First-principles data

Formula & Case & Functional & Remark & Result \\
\hline
an adlayer of atomic O on Co/Si-terminated CoSi2(110) & 1.21 nm² cell & optB88-vdW//rev-vdW-DF2 & not checked against measurements; the surface itself rearranges; at best metastable in rev-vdW-DF2; the program warned about an electronic state; may be far too high, as forms that rebuild the surface were set aside & mean formation energy per adsorbate (19.8 per nm², against O2(g)) -3.33 eV \\
an adlayer of N(CH3)2 on Al-terminated γ-TiAl(110) & 1.37 nm² cell & rev-vdW-DF2 & not checked against measurements & mean formation energy per adsorbate (5.1 per nm², against CH4(g), NH3(g) and H2(g)) 1.26 eV; mean formation energy per adsorbate (5.8 per nm², against CH4(g), NH3(g) and H2(g)) 1.44 eV \\
ethylcyclopentadienyl (EtCp) adlayer on Ir(111) & 1.61 nm² surface supercell & rev-vdW-DF2 & not checked against measurements & mean formation energy per adsorbate (0.6 per nm², against CH4(g) and H2(g)) 4.59 eV; mean formation energy per adsorbate (1.2 per nm², against CH4(g) and H2(g)) 4.70 eV; mean formation energy per adsorbate (1.9 per nm², against CH4(g) and H2(g)) 4.79 eV; mean formation energy per adsorbate (2.5 per nm², against CH4(g) and H2(g)) 4.87 eV; mean formation energy per adsorbate (3.1 per nm², against CH4(g) and H2(g)) 5.49 eV \\
SiCl* adlayer on Mo–Si-terminated tetragonal MoSi2(110) & 1.25 nm² surface supercell & rev-vdW-DF2 & not checked against measurements & mean formation energy per adsorbate (0.8 per nm², against SiH4(g), HCl(g) and H2(g)) -1.57 eV; mean formation energy per adsorbate (3.2 per nm², against SiH4(g), HCl(g) and H2(g)) -1.59 eV; mean formation energy per adsorbate (5.6 per nm², against SiH4(g), HCl(g) and H2(g)) -1.60 eV; mean formation energy per adsorbate (7.2 per nm², against SiH4(g), HCl(g) and H2(g)) -1.55 eV; mean formation energy per adsorbate (8.0 per nm², against SiH4(g), HCl(g) and H2(g)) -1.52 eV \\
Mo(111) slab with an Al(CH3) adsorbate layer & 1.2 nm² surface supercell & RPBE//rev-vdW-DF2 & not checked against measurements & mean formation energy per adsorbate (0.8 per nm², against Al(s), CH4(g) and H2(g)) -0.68 eV; mean formation energy per adsorbate (2.5 per nm², against Al(s), CH4(g) and H2(g)) -0.74 eV; mean formation energy per adsorbate (4.2 per nm², against Al(s), CH4(g) and H2(g)) -0.67 eV; mean formation energy per adsorbate (5.8 per nm², against Al(s), CH4(g) and H2(g)) -0.53 eV; mean formation energy per adsorbate (6.7 per nm², against Al(s), CH4(g) and H2(g)) -0.54 eV; mean formation energy per adsorbate (8.3 per nm², against Al(s), CH4(g) and H2(g)) -0.33 eV \\
F adlayer on the mixed Al/Co-terminated CoAl(110) surface & 0.91 nm² surface supercell & r2SCAN+rVV10//rev-vdW-DF2 & not checked against measurements; the surface itself rearranges; the energy of spin polarization is rev-vdW-DF2's; the program warned about an electronic state; the slab's lower magnetic state isn't used & mean formation energy per adsorbate (11.0 per nm², against F2(g)) -3.90 eV; mean formation energy per adsorbate (13.2 per nm², against F2(g)) -3.87 eV \\
CH3CH(CH3)O(ads) layer on TiSi2(131) (C54 phase, Si/Ti-term., a < b < c) & 1.11 nm² surface supercell & r2SCAN+rVV10//rev-vdW-DF2 & not checked against measurements; the surface itself rearranges; at best metastable in rev-vdW-DF2; a forced packing, past saturation; may be far too high, as forms that rebuild the surface were set aside & mean formation energy per adsorbate (7.2 per nm², against CH4(g), H2O(g) and H2(g)) 2.26 eV \\
an adlayer of atomic N on Al-terminated Al3Ta(110) & 1.4 nm² cell & r2SCAN+rVV10//rev-vdW-DF2 & not checked against measurements; the surface itself rearranges; at best metastable in rev-vdW-DF2; may be far too high, as forms that rebuild the surface were set aside & mean formation energy per adsorbate (12.2 per nm², against N2(g)) -0.94 eV \\
adlayer of MoCp on Si-terminated Mo3Si(110) & 1.35 nm² surface supercell & optB88-vdW//rev-vdW-DF2 & not checked against measurements; a forced packing, past saturation & mean formation energy per adsorbate (5.2 per nm², against Mo(s), CH4(g) and H2(g)) 5.64 eV \\
an adlayer of SiH3 on Si-terminated TaSi2(10-12) & 1.53 nm² cell & r2SCAN+rVV10//rev-vdW-DF2 & not checked against measurements; at best metastable in rev-vdW-DF2 & mean formation energy per adsorbate (6.5 per nm², against SiH4(g) and H2(g)) -0.73 eV \\
an adlayer of CHC on Al/Sc-terminated Al3Sc(111) & 1.16 nm² cell & RPBE//rev-vdW-DF2 & not checked against measurements; the surface itself rearranges; at best metastable in rev-vdW-DF2; lies above a mixture of thinner and denser layers in rev-vdW-DF2; may be far too high, as forms that rebuild the surface were set aside & mean formation energy per adsorbate (7.7 per nm², against CH4(g) and H2(g)) 4.07 eV \\
atomic Br adlayer on Si-terminated Mo5Si3(110) & 1.01 nm² surface supercell & optB88-vdW//rev-vdW-DF2 & not checked against measurements; the surface itself rearranges; at best metastable in rev-vdW-DF2 & mean formation energy per adsorbate (10.9 per nm², against Br2(g)) -1.07 eV \\